{"formula": "C10H9NO3S", "sg": "P-1", "xc": "r²SCAN+rVV10", "number of electrons in occupied 2p states per C atom": 2.8, "mean energy of the filled carbon 2p states measured from the valence band edge [eV]": -4.19, "number of electrons in occupied 1s states per H atom": 0.7, "mean energy of the filled hydrogen 1s states measured from the valence band edge [eV]": -4.92, "number of electrons in occupied 2p states per O atom": 4.7, "mean energy of the filled oxygen 2p states measured from the valence band edge [eV]": -3.04}
{"formula": "CH6Br3CaN3", "sg": "Pnma", "xc": "r²SCAN+rVV10", "number of electrons in occupied 2p states per C atom": 1.8, "mean energy of the filled carbon 2p states measured from the valence band edge [eV]": -6.15, "number of electrons in occupied 2p states per N atom": 4.2, "mean energy of the filled nitrogen 2p states measured from the valence band edge [eV]": -4.96, "number of electrons in occupied 1s states per H atom": 0.5, "mean energy of the filled hydrogen 1s states measured from the valence band edge [eV]": -7.18}
{"formula": "Pt2Te4Cl", "sg": "R-3m", "xc": "r²SCAN+rVV10", "number of electrons in occupied 5d states per Pt atom": 8.9, "centre of gravity of the occupied Pt 5d states with respect to the Fermi energy [eV]": -3.93, "number of electrons in occupied 5s states per Te atom": 1.9, "centre of gravity of the occupied Te 5s states with respect to the Fermi energy [eV]": -11.53, "number of electrons in occupied 5p states per Te atom": 4.0, "centre of gravity of the occupied Te 5p states with respect to the Fermi energy [eV]": -3.49}
{"formula": "Ba(OH)Br (barium hydroxybromide)", "sg": "Pnma", "xc": "r2SCAN", "number of electrons in occupied 4p states per Br atom": 5.8, "mean energy of the filled bromine 4p states measured from the valence band edge [eV]": -1.00}
{"formula": "MnRhIr4", "sg": "C2/m", "xc": "r2SCAN", "number of electrons in occupied 3d states per Mn atom": 5.6, "centre of gravity of the occupied Mn 3d states with respect to the Fermi energy [eV]": -2.94, "number of electrons in occupied 4d states per Rh atom": 8.2, "centre of gravity of the occupied Rh 4d states with respect to the Fermi energy [eV]": -3.28, "number of electrons in occupied 5d states per Ir atom": 7.9, "centre of gravity of the occupied Ir 5d states with respect to the Fermi energy [eV]": -3.75}
{"formula": "GdCuZn2", "sg": "Cmcm", "xc": "r2SCAN", "number of electrons in occupied 5d states per Gd atom": 2.8, "centre of gravity of the occupied Gd 5d states with respect to the Fermi energy [eV]": -2.29, "number of electrons in occupied 4f states per Gd atom": 7.1, "centre of gravity of the occupied Gd 4f states with respect to the Fermi energy [eV]": -5.33, "number of electrons in occupied 3d states per Cu atom": 9.7, "centre of gravity of the occupied Cu 3d states with respect to the Fermi energy [eV]": -3.36}
{"formula": "Pd5Te7", "sg": "C2/m", "xc": "r2SCAN", "number of electrons in occupied 4d states per Pd atom": 9.2, "centre of gravity of the occupied Pd 4d states with respect to the Fermi energy [eV]": -3.17, "number of electrons in occupied 5s states per Te atom": 1.8, "centre of gravity of the occupied Te 5s states with respect to the Fermi energy [eV]": -11.64, "number of electrons in occupied 5p states per Te atom": 4.1, "centre of gravity of the occupied Te 5p states with respect to the Fermi energy [eV]": -3.40}
{"formula": "TaNb5Sb2", "sg": "P-4m2", "xc": "r2SCAN", "number of electrons in occupied 5d states per Ta atom": 4.1, "centre of gravity of the occupied Ta 5d states with respect to the Fermi energy [eV]": -1.95, "number of electrons in occupied 4d states per Nb atom": 4.4, "centre of gravity of the occupied Nb 4d states with respect to the Fermi energy [eV]": -1.91, "number of electrons in occupied 5s states per Sb atom": 1.3, "centre of gravity of the occupied Sb 5s states with respect to the Fermi energy [eV]": -10.68}
{"formula": "Sr2PbUS6", "sg": "R3", "xc": "r²SCAN+rVV10", "number of electrons in occupied 6s states per Pb atom": 1.9, "mean energy of the filled lead 6s states measured from the valence band edge [eV]": -6.82, "number of electrons in occupied 6p states per Pb atom": 1.6, "number of electrons in occupied 6d states per U atom": 2.9, "number of electrons in occupied 5f states per U atom": 2.8, "mean energy of the filled uranium 5f states measured from the valence band edge [eV]": -1.59}
{"formula": "CsSc5S8", "sg": "C2/m", "xc": "r2SCAN", "number of electrons in occupied 5p states per Cs atom": 6.0, "mean energy of the filled cesium 5p states measured from the valence band edge [eV]": -7.71, "number of electrons in occupied 3d states per Sc atom": 1.6, "number of electrons in occupied 3p states per S atom": 4.8, "mean energy of the filled sulfur 3p states measured from the valence band edge [eV]": -2.00}
{"formula": "C8H8Cl4N4Pt", "sg": "Cmce", "xc": "r²SCAN+rVV10", "number of electrons in occupied 1s states per H atom": 0.7, "mean energy of the filled hydrogen 1s states measured from the valence band edge [eV]": -5.83, "number of electrons in occupied 3p states per Cl atom": 5.4, "mean energy of the filled chlorine 3p states measured from the valence band edge [eV]": -1.45}
{"formula": "La2Ni3RhSn4", "sg": "P-4m2", "xc": "r2SCAN", "number of electrons in occupied 4d states per Rh atom": 8.4, "centre of gravity of the occupied Rh 4d states with respect to the Fermi energy [eV]": -2.45, "number of electrons in occupied 5s states per Sn atom": 1.4, "centre of gravity of the occupied Sn 5s states with respect to the Fermi energy [eV]": -7.75, "number of electrons in occupied 5p states per Sn atom": 2.8, "centre of gravity of the occupied Sn 5p states with respect to the Fermi energy [eV]": -2.92}
{"formula": "TlEuPS4", "sg": "Pnma", "xc": "r²SCAN+rVV10", "number of electrons in occupied 3p states per P atom": 2.8, "number of electrons in occupied 3p states per S atom": 4.5, "mean energy of the filled sulfur 3p states measured from the valence band edge [eV]": -4.22}
{"formula": "Na5Cr3F14", "sg": "P21/c", "xc": "r²SCAN+U", "number of electrons in occupied 3d states per Cr atom": 3.9, "mean energy of the filled chromium 3d states measured from the valence band edge [eV]": -2.22, "number of electrons in occupied 2p states per F atom": 5.7, "mean energy of the filled fluorine 2p states measured from the valence band edge [eV]": -3.63}
{"formula": "In12Ga6Ge", "sg": "R-3", "xc": "r2SCAN", "number of electrons in occupied 4p states per Ga atom": 1.9, "centre of gravity of the occupied Ga 4p states with respect to the Fermi energy [eV]": -3.74, "number of electrons in occupied 4s states per Ge atom": 1.5, "centre of gravity of the occupied Ge 4s states with respect to the Fermi energy [eV]": -7.66, "number of electrons in occupied 4p states per Ge atom": 2.4, "centre of gravity of the occupied Ge 4p states with respect to the Fermi energy [eV]": -4.31}
{"formula": "Hf3Zr3FeGa2", "sg": "P-62m", "xc": "r2SCAN", "number of electrons in occupied 5d states per Hf atom": 3.0, "centre of gravity of the occupied Hf 5d states with respect to the Fermi energy [eV]": -1.64, "number of electrons in occupied 4d states per Zr atom": 3.0, "centre of gravity of the occupied Zr 4d states with respect to the Fermi energy [eV]": -1.43, "number of electrons in occupied 3d states per Fe atom": 6.9, "centre of gravity of the occupied Fe 3d states with respect to the Fermi energy [eV]": -2.02}
{"formula": "Cs2AlCl5", "sg": "P21/c", "xc": "r²SCAN+rVV10", "number of electrons in occupied 5p states per Cs atom": 6.0, "mean energy of the filled cesium 5p states measured from the valence band edge [eV]": -6.42, "number of electrons in occupied 3p states per Al atom": 1.5, "number of electrons in occupied 3p states per Cl atom": 5.6, "mean energy of the filled chlorine 3p states measured from the valence band edge [eV]": -2.01}
{"formula": "YPbH", "sg": "P-6m2", "xc": "r2SCAN", "number of electrons in occupied 4d states per Y atom": 2.0, "centre of gravity of the occupied Y 4d states with respect to the Fermi energy [eV]": -2.78, "number of electrons in occupied 6s states per Pb atom": 1.6, "centre of gravity of the occupied Pb 6s states with respect to the Fermi energy [eV]": -8.60, "number of electrons in occupied 6p states per Pb atom": 2.6, "centre of gravity of the occupied Pb 6p states with respect to the Fermi energy [eV]": -1.95}
{"formula": "BaAg4Sb3", "sg": "P4/mmm", "xc": "r²SCAN+rVV10", "number of electrons in occupied 5p states per Ba atom": 6.0, "centre of gravity of the occupied Ba 5p states with respect to the Fermi energy [eV]": -14.03, "number of electrons in occupied 4d states per Ag atom": 9.9, "centre of gravity of the occupied Ag 4d states with respect to the Fermi energy [eV]": -4.97, "number of electrons in occupied 5s states per Sb atom": 1.7, "centre of gravity of the occupied Sb 5s states with respect to the Fermi energy [eV]": -9.74}
{"formula": "Rb2CeU3O12", "sg": "R-3m", "xc": "r2SCAN", "number of electrons in occupied 6d states per U atom": 1.7, "mean energy of the filled uranium 6d states measured from the valence band edge [eV]": -2.98, "number of electrons in occupied 5f states per U atom": 2.4, "mean energy of the filled uranium 5f states measured from the valence band edge [eV]": -1.73, "number of electrons in occupied 2p states per O atom": 4.5, "mean energy of the filled oxygen 2p states measured from the valence band edge [eV]": -1.86}
{"formula": "VMo2Si", "sg": "P42/mmc", "xc": "r2SCAN", "number of electrons in occupied 3d states per V atom": 4.0, "centre of gravity of the occupied V 3d states with respect to the Fermi energy [eV]": -1.86, "number of electrons in occupied 4d states per Mo atom": 5.4, "centre of gravity of the occupied Mo 4d states with respect to the Fermi energy [eV]": -3.00, "number of electrons in occupied 3p states per Si atom": 2.9, "centre of gravity of the occupied Si 3p states with respect to the Fermi energy [eV]": -4.15}
{"formula": "rutile HfO2", "sg": "P42/mnm", "xc": "r2SCAN", "number of electrons in occupied 5d states per Hf atom": 1.6, "mean energy of the filled hafnium 5d states measured from the valence band edge [eV]": -3.34, "number of electrons in occupied 2p states per O atom": 5.0, "mean energy of the filled oxygen 2p states measured from the valence band edge [eV]": -2.33}
{"formula": "TlHIF7", "sg": "P-1", "xc": "r2SCAN", "number of electrons in occupied 5p states per I atom": 1.8, "mean energy of the filled iodine 5p states measured from the valence band edge [eV]": -6.42, "number of electrons in occupied 2p states per F atom": 5.5, "mean energy of the filled fluorine 2p states measured from the valence band edge [eV]": -3.17}
{"formula": "Cs4USe4", "sg": "I-42m", "xc": "r²SCAN+rVV10", "number of electrons in occupied 5p states per Cs atom": 5.9, "mean energy of the filled cesium 5p states measured from the valence band edge [eV]": -8.54, "number of electrons in occupied 6d states per U atom": 2.7, "number of electrons in occupied 5f states per U atom": 2.8, "mean energy of the filled uranium 5f states measured from the valence band edge [eV]": -0.43, "number of electrons in occupied 4p states per Se atom": 4.9}
{"formula": "HfVRhAl", "sg": "F-43m", "xc": "r2SCAN", "number of electrons in occupied 5d states per Hf atom": 3.1, "mean energy of the filled hafnium 5d states measured from the valence band edge [eV]": -2.70, "number of electrons in occupied 3d states per V atom": 3.9, "mean energy of the filled vanadium 3d states measured from the valence band edge [eV]": -1.76, "number of electrons in occupied 4d states per Rh atom": 8.3, "mean energy of the filled rhodium 4d states measured from the valence band edge [eV]": -3.26}
{"formula": "AuSn3", "sg": "I4/mmm", "xc": "r2SCAN", "number of electrons in occupied 5d states per Au atom": 9.6, "centre of gravity of the occupied Au 5d states with respect to the Fermi energy [eV]": -5.12, "number of electrons in occupied 5s states per Sn atom": 1.6, "centre of gravity of the occupied Sn 5s states with respect to the Fermi energy [eV]": -7.02, "number of electrons in occupied 5p states per Sn atom": 2.5, "centre of gravity of the occupied Sn 5p states with respect to the Fermi energy [eV]": -3.16}
{"formula": "C12H15NO2", "sg": "P21", "xc": "r²SCAN+rVV10", "number of electrons in occupied 2p states per C atom": 2.8, "mean energy of the filled carbon 2p states measured from the valence band edge [eV]": -4.50, "number of electrons in occupied 1s states per H atom": 0.7, "mean energy of the filled hydrogen 1s states measured from the valence band edge [eV]": -4.94, "number of electrons in occupied 2p states per O atom": 4.5, "mean energy of the filled oxygen 2p states measured from the valence band edge [eV]": -3.84}
{"formula": "LaPd5P2", "sg": "Immm", "xc": "r2SCAN", "number of electrons in occupied 5d states per La atom": 2.0, "centre of gravity of the occupied La 5d states with respect to the Fermi energy [eV]": -2.96, "number of electrons in occupied 4f states per La atom": 0.2, "centre of gravity of the occupied La 4f states with respect to the Fermi energy [eV]": -2.31, "number of electrons in occupied 4d states per Pd atom": 9.2, "centre of gravity of the occupied Pd 4d states with respect to the Fermi energy [eV]": -3.36}
{"formula": "Ba2Mg3AuSn4", "sg": "P-4m2", "xc": "r2SCAN", "number of electrons in occupied 5p states per Ba atom": 6.0, "centre of gravity of the occupied Ba 5p states with respect to the Fermi energy [eV]": -13.82, "number of electrons in occupied 5d states per Au atom": 9.7, "centre of gravity of the occupied Au 5d states with respect to the Fermi energy [eV]": -4.32, "number of electrons in occupied 5s states per Sn atom": 1.7, "centre of gravity of the occupied Sn 5s states with respect to the Fermi energy [eV]": -7.18}
{"formula": "CaLaZnSi3", "sg": "Fmmm", "xc": "r2SCAN", "number of electrons in occupied 3p states per Si atom": 3.2, "centre of gravity of the occupied Si 3p states with respect to the Fermi energy [eV]": -3.54}
{"formula": "Ce2Te5", "sg": "Cmcm", "xc": "r²SCAN+rVV10", "number of electrons in occupied 5d states per Ce atom": 2.0, "number of electrons in occupied 4f states per Ce atom": 1.2, "centre of gravity of the occupied Ce 4f states with respect to the Fermi energy [eV]": -0.56, "number of electrons in occupied 5s states per Te atom": 1.8, "centre of gravity of the occupied Te 5s states with respect to the Fermi energy [eV]": -11.24, "number of electrons in occupied 5p states per Te atom": 4.2}
{"formula": "Cs2Cd2AsP", "sg": "P4mm", "xc": "r²SCAN+rVV10", "number of electrons in occupied 4p states per As atom": 4.7, "mean energy of the filled arsenic 4p states measured from the valence band edge [eV]": -1.82, "number of electrons in occupied 3p states per P atom": 4.7, "mean energy of the filled phosphorus 3p states measured from the valence band edge [eV]": -1.89}